We ran r²SCAN on ZrCu8In3 (P3m1) and found that its width of the hyperbolic region is 0.00 eV and its average imaginary part of the interband relative permittivity (800–2500 nm) is 71.
We ran r²SCAN on CuZn$_{4}$ (Cm, monoclinic) and found that its width of the hyperbolic region is 0.00 eV and its average imaginary part of the interband relative permittivity (800–2500 nm) is 35.
When ScMgSn2 (P4/mmm) is calculated with r²SCAN, the width of the hyperbolic region is 0.00 eV and the average imaginary part of the interband relative permittivity (800–2500 nm) is 39.
We ran r²SCAN on Ba$_{2}$Au$_{3}$In$_{4}$Bi (P-4m2, tetragonal) and found that its width of the hyperbolic region is 0.00 eV and its average imaginary part of the interband relative permittivity (800–2500 nm) is 45.